## HCOOH(ads) → COOH(ads) + H(ads) on Mo(110) at a (CH<sub>3</sub>)<sub>3</sub>CN precoverage of 2.9 nm⁻², surface cell area 1.75 nm²
harmonic transition-state theory on RPBE//rev-vdW-DF2 results
log10 k<sub>b</sub> (s⁻¹ per site, unit coverages) at 300 °C: 5.4

## reaction Ru(C2H5)Cp(CO)2* + O* → Ru(C2H5)Cp(CO)* + CO2* on Ru(10-15)
harmonic transition-state theory on rev-vdW-DF2 results
remark: this method missed its lab check on barriers; an adsorbate's ring lies on the surface, and has nearly left its metal; a lower path, on which other bonds change too, may exist; a much lower path may exist
log10 k<sub>b</sub> (s⁻¹ per site, unit coverages) at 300 °C: -13.7

## the reaction Rh(Cp)* → Rh(cyclo[CCHCHCHCH])* + H* on Rh(111)
harmonic transition-state theory on r²SCAN+rVV10//rev-vdW-DF2 results
remark: the same calculation in rev-vdW-DF2 missed its lab check on barriers; an adsorbate's ring lies on the surface, and has nearly left its metal; the slab's lower magnetic state isn't used
log10 k<sub>b</sub> (s⁻¹ per site, unit coverages) at 300 °C: 2.1

## SiH<sub>2</sub>I<sub>2</sub>(ads) → SiH<sub>2</sub>I(ads) + I(ads) on CoSi<sub>2</sub>(111) (Si termination, Co precoverage 5.4 nm⁻²), surface cell area 1.12 nm²
harmonic transition-state theory on r²SCAN+rVV10//rev-vdW-DF2 results
remark: the same calculation in rev-vdW-DF2 missed its lab check on clean surfaces' barriers; may include the slab's own magnetism; the saddle has no imaginary mode on a rigid slab; the barrier may be too low, as DFT didn't follow the whole path; an earlier saddle may be higher
log10 k<sub>b</sub> (s⁻¹ per site, unit coverages) at 300 °C: -2.7